Within DFT (r2SCAN), B2O5Si (space group C2) is found to have a net magnetic moment of 0.00 μB per atom. CaH4Li2 (space group Pnma) was studied in DFT (r2SCAN), where its net magnetic moment equals 0.00 μB per atom. Within DFT (PBEsol), AlB4Cr4 (space group Immm) is found to have a net magnetic moment of 0.00 μB per atom. HfS4Sn (space group P-3m1) was studied in HSE06+D3, where its net magnetic moment equals 0.00 μB per atom. KBaBi2O6 (space group Fm-3m) was studied in DFT (r2SCAN), where its net magnetic moment equals 0.00 μB per atom. ScMo2O6 (space group P21) was studied in r2SCAN+U, where its net magnetic moment equals 0.00 μB per atom. Within DFT (r2SCAN), LiAl3SnSb2 (space group Imm2) is found to have a net magnetic moment of 0.00 μB per atom. InSbTeZn (space group R3m) was studied in r2SCAN+rVV10, where its net magnetic moment equals 0.00 μB per atom. Al3CoCu (space group P3m1) was studied in DFT (r2SCAN), where its net magnetic moment equals 0.00 μB per atom. As2Be3Se2Si (space group Pmc21) was studied in DFT (r2SCAN), where its net magnetic moment equals 0.00 μB per atom. Cu2Be7SnTe10 (space group P-421m) was studied in DFT (r2SCAN), where its net magnetic moment equals 0.00 μB per atom. Within DFT (r2SCAN), GaGe3Hf4Te4 (space group P-42m) is found to have a net magnetic moment of 0.00 μB per atom.